First-principles data

DFT (PBEsol) run on TiAg2Al9 (P4/mmm), Mg(Ag), 1/8 substitution finished: density of states within about 0.4 eV of the Fermi level = 0.408 states/eV per atom
rMS-RPBEl run on L12 Fe3Pt, Nb(Pt), 1/8 substitution finished: density of states within about 0.4 eV of the Fermi level = 0.984 states/eV per atom, spin polarisation near the Fermi level = -52.54 %, net spin moment of the cell = 64.98 μB, largest spin moment on one atom = 2.728 μB
MS-PBEl run on Ti2WAl (P4/mmm), neutral W-on-Ti antisite, 32-atom cell finished: density of states within about 0.4 eV of the Fermi level = 0.618 states/eV per atom
DFT (PBEsol) run on Nb4ZnSnC2 (P-6m2), Cd(Zn), 1/4 substitution finished: density of states within about 0.4 eV of the Fermi level = 0.481 states/eV per atom